LaPd2In (space group R-3m)
functional: LDA
enthalpy of formation: -0.8 eV atom⁻¹

CuAuCdGeS3Te (space group P1)
functional: HSE06
remark: doubtful: it includes the strain energy of another functional's geometry
enthalpy of formation: -0.3 eV atom⁻¹